[DFT-PBEsol] TiZrBa₂O₆ [Cm, No. 8], neutral Liᵢ center, supercell of 30 atoms: max. displacement of host atoms = 0.418 Å
[DFT-PBE] MoWTe₄, 2D slab: density of states N(E) averaged over approximately EF ± 0.4 eV = 0.249 states/eV per atom
[DFT-PBEsol] AlScLa₂O₆ [R3̄, No. 148], Ti_Sc center, substituted fraction x = 1/4: net μ_spin per cell = 1 Bohr magnetons, largest atomic spin magnetic moment = 0.690 Bohr magnetons
[PBE0@PBE] Zr2SSe3 [Cm], sheet, 3 layers: theoretical minimum vertical band gap = 2.082 eV